compound; symmetry; functional; result
Cl6KW; C2/c; r2SCAN+U+rVV10; "electron density-of-states effective mass 7.3 m0; conduction-band effective DOS at 300 K 4.9e+20 cm⁻³; CB1–CB2 separation within the CBM spin channel 0.00 eV; valence-band hole effective mass 8.2 m0; valence-band density-of-states effective mass 7.8 m0; effective valence band density of states (300 K) 5.4e+20 cm⁻³"
BiIn4; C2/m; r2SCAN+rVV10; atomic volume 27.6 Å3/atom